Computed values

Q: What does r2SCAN+U give for Ni2TiSi2O8 in P21/c (element: O)?
A: The energy of a vacancy of O in a face is 4.51 eV.

Q: What does r2SCAN meta-GGA give for Ce11BiO24 in P2/m (element: O, face: (0 0 1))?
A: The energy of a vacancy of O in a face is 0.57 eV.